Simulation summary

crystal, symmetry, system, theory, result
InSiS3, P-31m, -, HSE06+D3, total magnetic moment per atom 0.00 μB per atom
triclinic GeTe₃Tl₃, "P1̄, #2", -, "r2SCAN with the gap of HSE06, with independent particles", 365 nm k value of the film 2.33; film n at 365 nm 3.53
Co2GeAs, P21/c, -, r²SCAN, calculated energy band gap 0.00 eV
orthorhombic Co₄Hf₃Si₄, "Immm, #71", non-spin-polarized, r²SCAN, formation enthalpy -0.73 eV/atom
Mo3Al4Si2, C2, -, r²SCAN, total magnetic moment per atom 0.00 μB per atom
monoclinic AlGa₂InO₆ (221̄), "C2/c, #15", -, GGA-PBEsol, E_surf 1.08 J/m²
O'3-sodium nickel dioxide, "C2/m, #12", -, HSE, highest Γ-point phonon frequency without LO–TO splitting (HSE06) 638 cm^-1; HSE06 I_IR of the most intense line 998 km/mol per formula unit; HSE06 total integrated infrared absorption intensity per unit volume 48.16 km/mol per Å³; HSE06-calculated ratio of the strongest infrared line's strength to the summed strength of all lines 53 %; frequency ω of the mode with the highest IR intensity at the HSE06 level 558 cm^-1
trigonal Rh₃Sc₂Zn (112̄0), "P3̄m1, #164", -, r²SCAN, WF 4.11 eV
Ta4CoC2, Cmcm, (130) surface, r²SCAN, E_surf 2.43 J/m²
orthorhombic CuK₂S₄V, "Fddd, #70", -, r²SCAN, formation enthalpy -1.21 eV/atom
LiAlTe2, I-42d, -, "AMSET without the carriers' screening of phonons (r2SCAN's bands fitted to HSE06's, with spin-orbit coupling)", "POP share of the total electron scattering rate at 300 K (pure crystal) 95 %; AMSET n-type PF_best/PF_worst at 300 K and the optimal doping for the best axis 1.4; maximum n-type power factor along the best axis at 300 K (AMSET) 11.3 μW/(cm K²); electrical conductivity at an electron concentration of 10¹⁹ cm⁻³ and 300 K (AMSET) 100 S/cm; μ_e (n = 10¹⁹ cm⁻³, 300 K, AMSET) 62 cm²/(V s)"
orthorhombic Rh₃TiZr₂, "Immm, #71", -, r²SCAN, "electrical resistivity of a square nanowire 8 nm wide at 300 K (r2SCAN, with any SOC correction) 24.6 μΩ·cm; r2SCAN Drude scattering time τ of electrons at 300 K, including any SOC correction 22.8 fs; electrical resistivity due to phonon scattering at 77 K in the Ziman approximation, using r2SCAN with any correction for spin-orbit interaction 2.44 μΩ·cm; Drude plasma energy at the r2SCAN level, with any correction for the spin-orbit interaction 3.71 eV; phonon-limited temperature coefficient of resistivity α (300 K) 0.362 % per K; maximum-to-minimum directional resistivity ratio from r2SCAN with any spin-orbit coupling correction 3.08"